* F2Li2O4PV (space group #62): r2SCAN+U bulk modulus B 68 GPa
* GeO4V2 (space group #227): r²SCAN bulk modulus B 193 GPa
* La7O21OsTi4 (space group #158): r2SCAN+U bulk modulus B 160 GPa
* Zr2RuIrB4 (space group Pmn21): r²SCAN bulk modulus B 248 GPa
* manganese sesquioxide (space group #15): r2SCAN+U bulk modulus B 183 GPa; vs lab value: Mn2O3 (phase not stated): bulk modulus = 169.1 GPa
* Fe2Lu3Si3 (space group #63): GGA-PBEsol bulk modulus B 124 GPa
* HgMnS2 (space group R3m): r²SCAN bulk modulus B 59 GPa
* K2Cd2OTe2 (space group I4/mmm): GGA-PBEsol bulk modulus B 34 GPa
* O5Sc2Ti (space group #12): r²SCAN bulk modulus B 160 GPa
* Mn2NiO6 (space group #162): r2SCAN+U+rVV10 bulk modulus B 77 GPa
* CsF13Zr3 (space group #164): r²SCAN bulk modulus B 45 GPa
* CaMn3Si2 (space group #191): r²SCAN bulk modulus B 81 GPa
* Sb (space group Cmce): r2SCAN+D4 bulk modulus B 23 GPa; vs lab value: Sb (R-3m): bulk modulus = 40.4 GPa (piston-cylinder compression)
* Ag2GeTe4Zn (space group #121): r2SCAN+rVV10 bulk modulus B 48 GPa
* CFe3Nb3 (space group #227): r²SCAN bulk modulus B 198 GPa
* AlBaNbO6Sr (space group #216): r²SCAN bulk modulus B 180 GPa
* MgFeRu (space group Imma): r²SCAN bulk modulus B 130 GPa
* Mn ferrite (space group #156): r2SCAN+U bulk modulus B 101 GPa; vs lab value: MnFe2O4 (spinel, Fd-3m): bulk modulus = 185 GPa
* S11Sc7Zr2 (space group #2): r2SCAN+rVV10 bulk modulus B 89 GPa
* CaOPbSr2 (space group #123): r2SCAN+rVV10 bulk modulus B 52 GPa
* Cu2O3Zn (space group #22): r2SCAN+U bulk modulus B 149 GPa
* YCo3Al2 (space group P6/mmm): GGA-PBEsol bulk modulus B 142 GPa
* CsRa4B3N6 (space group Im-3m): r²SCAN bulk modulus B 59 GPa
* NiPd3Cu2 (space group P4/mmm): r²SCAN bulk modulus B 179 GPa